[rev-vdW-DF2] CH2CH2OH adsorbed on (0001)-oriented Ru precovered with ethylbenzene at 1.3 × 10¹⁴ molecules/cm², 1.59 nm² cell, PhEt: ethylbenzene: shortest bond from adsorbate C to surface Ru = 2.17 Å, shortest bond from adsorbate O to surface Ru = 2.26 Å, longest C-H bond length within the adsorbate = 1.11 Å, C-C bond length within the adsorbate = 1.51 Å, C-O bond length within the adsorbate = 1.47 Å, O-H bond length within the adsorbate = 0.98 Å